Computed values

r²SCAN predicts that orthorhombic ThSeS (Pnma, no. 62) has an electron effective mass of 0.57 m_e.

optB86b-vdW predicts that trigonal CHAsO (P3m1, no. 156) has a mean atomic volume of 10.4 A^3/atom.

HSE06 predicts that hexagonal Li4CaSb2 (P6_3/mmc, no. 194) has a calculated minimum vertical gap between the valence and conduction bands of 1.53 eV.

r²SCAN gives La2MgSi2Te2 (R3m) a magnetization M of 0.00 μB per atom.